Simulation summary

rock-salt PbS, (001) face, t_film = 6.0 Å; DFT (PBE) (remark: doubtful: it includes the strain energy of another functional's geometry); specific surface energy: 0.12 J m-2
Zn2AsBr (R3m), (11-20) surface, 10.1 Å film; WC (remark: doubtful: it includes the strain energy of another functional's geometry); specific surface energy: 0.32 J m-2